| Crystal | Space group | Theory | Mean atomic volume [A^3/atom] |
|---|---|---|---|
| ordered In0.4Ga0.6P | Imm2 | GFN1-xTB (tight binding) | 23.7 |
| Au2 Se4 Si1 Sr1 | I222 | PBEsol | 25.4 |
| Cd1 In1 Li1 Se1 Te2 | P1 | LDA | 29.6 |
| Al1 Ti3 Zn1 | Cmcm | PBEsol | 15.6 |
| ordered Mg0.5Cd0.5S0.5Te0.125Se0.375 | I4/mmm | PBEsol | 20.8 |
| Bi1 O8 V2 Y1 | I-4m2 | HSE06 | 13.8 |
| Al1 Cd1 In1 O4 | Imma | MACE-MPA-0 (machine-learned potential) | 12.5 |
| Sr8Ca | I4/mmm | PET-OMat-S (machine-learned potential) | 53.3 |